First-principles data

SrCaNb2O6 (P4/mmm) by PBE -> density of states within about 0.2 eV of the Fermi energy 0.238 states/eV per atom
K<sub>2</sub>WO<sub>4</sub> (C2/m), biaxially strained by -0.8% in the (001) plane by PBEsol -> hole eff. mass (directional harmonic avg.) 2.924 mₑ, E(ε) − E(0) 0.467 meV atom⁻¹, ⟨σ<sub>∥</sub>⟩ (tension positive) -0.527 GPa